Computed values

wurtzite ZnO, sulfur replacing oxygen adjacent to a zinc vacancy, charge +1, spin 1/2, about C1 symmetry, nucleus: Zn with 3 O at 1.95 to 1.96 Å and 1 S at 2.42 Å, 2.42 Å from the atom with the most spin
functional: PBEsol on HSE06 geometries
quadrupole coupling eQVzz/h of ⁶⁷Zn: 23.2 MHz
net spin on the atom (in its Voronoi cell): 0.015 electrons